Calculated properties

gaseous Co(CO)2(NO)(NCMe), name: (acetonitrile)dicarbonyl(nitrosyl)cobalt; ωB97M-V without VV10//ωB97X-D3(BJ) (remark: spin-contaminated); net dipole moment 7.69 D
gaseous YCl2(NHMe); PBE0-D3(BJ); permanent electric dipole moment 2.94 D; highest occupied molecular orbital (HOMO) energy -7.07 eV; calculated H-L gap 4.92 eV; ZPVE 144.6 kJ mol⁻¹; S°(298 K) 391 J/(mol K); harmonic ν̃ of the most intense IR band 373 cm-1
an isolated pair of neutral Ge and Tc atoms, lowest electronic state found, positive if the Tc end is positive; scalar-relativistic r2SCAN; dipole moment at R = 0.7 Å 0.09 D; dipole moment at R = 0.8 Å 0.02 D; dipole moment at R = 0.9 Å -0.24 D; dipole moment at R = 1 Å -0.43 D; dipole moment at R = 1.1 Å -0.14 D; dipole moment at R = 1.2 Å 1.08 D
single gas-phase pair of neutral Te and Hg atoms, lowest state found, a positive value means Hg is the positive end of the dipole; scalar-relativistic r2SCAN; dipole moment at R = 1.5 Å 1.45 D; dipole moment at R = 1.6 Å 1.78 D; dipole moment at R = 1.8 Å 2.30 D; dipole moment at R = 2 Å 2.76 D; dipole moment at R = 2.2 Å 3.18 D; dipole moment at R = 2.4 Å 3.50 D
gaseous P(NH2)3; PBE0-D3(BJ); permanent electric dipole moment 1.37 D; highest occupied molecular orbital (HOMO) energy -6.12 eV; calculated H-L gap 5.89 eV; ZPVE 212.2 kJ mol⁻¹; S°(298 K) 311 J/(mol K); harmonic ν̃ of the most intense IR band 407 cm-1
gaseous In(mmp)3, mmp: 1-methoxy-2-methyl-2-propoxo; PBE0-D3(BJ); permanent electric dipole moment 2.55 D; highest occupied molecular orbital (HOMO) energy -6.45 eV; calculated H-L gap 6.17 eV; ZPVE 1253.3 kJ mol⁻¹; S°(298 K) 757 J/(mol K); harmonic ν̃ of the most intense IR band 1004 cm-1
gaseous Sn(NH2)2, name: diamidotin; ωB97M-V without VV10//ωB97X-D3(BJ); net dipole moment 0.40 D
gaseous SnCl(OH)2, name: chlorodihydroxotin; ωB97M-V without VV10//ωB97X-D3(BJ); net dipole moment 2.27 D
gaseous Al(EtCp)Cl2; ωB97X-D3(BJ); net dipole moment 4.37 D
single gas-phase pair of neutral B and Co atoms, lowest state found, a positive value means Co is the positive end of the dipole; scalar-relativistic r2SCAN; dipole moment at R = 0.8 Å 0.60 D; dipole moment at R = 0.9 Å 1.80 D; dipole moment at R = 1 Å 2.43 D; dipole moment at R = 1.1 Å 2.79 D; dipole moment at R = 1.2 Å 3.06 D; dipole moment at R = 1.3 Å 0.94 D
an isolated pair of neutral Si and Zr atoms, lowest electronic state found, positive if the Zr end is positive; scalar-relativistic r2SCAN; dipole moment at R = 0.2 Å -0.52 D; dipole moment at R = 0.25 Å -0.61 D; dipole moment at R = 0.3 Å -0.22 D; dipole moment at R = 0.35 Å 0.69 D; dipole moment at R = 0.4 Å 1.63 D; dipole moment at R = 0.45 Å 2.20 D
gaseous HfCl3(O2CH), name: trichloro(formato)hafnium; ωB97M-V without VV10//ωB97X-D3(BJ); net dipole moment 3.21 D